We ran PBE+D3(BJ) on a freestanding sheet of Sb2Se2Te (space group R3m) (layer number N = 1) and found that its formation energy is -0.15 eV per atom.
When HfMoN2 (space group P-6m2) is calculated with AM05 (remark: doubtful: it includes the strain energy of another functional's geometry), the formation energy is -1.01 eV per atom.